DFT results

Task: estimate the r2SCAN+rVV10 result for a wurtzite Ga0.67Sc0.33N(0001) capacitor with short-circuited W(110) electrodes (N = 8 cation planes, ordered supercell with zigzag chains of the less abundant cation, bcc W adapted to the film's in-plane lattice, single domain) (remark: not checked against measurements).
Answer: minimum principal strain of the electrode matched to the film (tensile positive) -3.7 % and highest eigenvalue of the in-plane strain tensor of the electrode matched to the film (tension positive) 4.8 %

Task: estimate the r2SCAN+rVV10 result for a shorted capacitor of wurtzite Al0.86B0.14N (0001) between Ti-ended TiN(111) electrodes (8 cation planes thick, ordered alloy with zigzag chains of the rarer cation, rock-salt TiN strained to fit the film, single domain) (remark: not checked against measurements).
Answer: minimum principal strain of the electrode matched to the film (tensile positive) 1.4 % and highest eigenvalue of the in-plane strain tensor of the electrode matched to the film (tension positive) 1.7 %